Computed values

initially bare Ag(100), after adsorbing 12.0 F per nm², reaction HF(g) → F(surface) + 1/2 H2(g), 1.33 nm² cell
functional: rev-vdW-DF2//r2SCAN+rVV10
remark: r2SCAN+rVV10 missed its lab check; a rebuilt layer, which a real surface needn't reach
integral reaction energy at this coverage, averaged from zero coverage: 0.36 eV

initially bare Nb(110), after adsorbing 26.1 H per nm², reaction H(g) → H(surface), 0.92 nm² cell
functional: RPBE//r2SCAN+rVV10
remark: r2SCAN+rVV10 missed its lab check
integral reaction energy at this coverage, averaged from zero coverage: -2.83 eV